Calculated properties

Calculations on a Sb atom occupying a Sn lattice site (site 3 of 3) in PdSn4 [C2/m] (substitution level 1/24) with PBEsol yield a substitution energy E_sub of 0.2 eV. Calculations on a Cl atom occupying a S lattice site in BiRhS2 [R-3m] (substitution level 1/14) with PBEsol yield a substitution energy E_sub of 0.2 eV. With PBEsol, we obtain for Y substituting for Ca in Ca2Al2O5 [Ima2] (1 in 8) a substitution energy E_sub of 0.8 eV. Calculations on a Co atom occupying a Pt lattice site (6-fold site) in Pt2RbS3 [R-3m] (substitution level 1/8) with r²SCAN (remark: doubtful: it includes the strain energy of another functional's geometry) yield a substitution energy E_sub of 0.8 eV. Calculations on Br substituting for Te (next to 2 Cu and 2 Zr) in Cu2ZrTe3 [C2/m] (1 in 12) with MACE-MPA-0 (machine-learned potential) yield a substitution energy E_sub of -0.3 eV. Calculations on a Hg atom occupying a Ga lattice site in GaIr7 [Fm-3m] (substitution level 1/4) with optB88-vdW (remark: doubtful: it includes the strain energy of another functional's geometry) yield a substitution energy E_sub of 2.5 eV. With PBEsol, we obtain for an In atom occupying an Al lattice site in AlCrF6 [P-31c] (substitution level 1/6) a substitution energy E_sub of 4.5 eV. Calculations on Ti substituting for Ta in Zr2TaMoC4 [P1] (1 in 4) with PBEsol yield a substitution energy E_sub of -0.4 eV. With r2SCAN+D4, we obtain for As substituting for Te (site 1 of 2) in Cd3Hg3S4Te2 [P3m1] (1 in 6) a substitution energy E_sub of 0.7 eV. With PBEsol, we obtain for a Pb atom occupying an Al lattice site in tetragonal AlPt3 [P4/mbm] (substitution level 1/8) a substitution energy E_sub of 2.8 eV. With BEEF-vdW, we obtain for a Na atom occupying a Mg lattice site (next to 1 S and 3 Se) in CdMgSSe [Cm] (substitution level 1/8) (remark: doubtful: it includes the strain energy of another functional's geometry) a substitution energy E_sub of 2.0 eV. With OFR2, we obtain for a Co atom occupying a Ni lattice site in Ni4P4Ta5 [P-1] (substitution level 1/8) (remark: doubtful: it includes the strain energy of another functional's geometry) a substitution energy E_sub of 0.2 eV.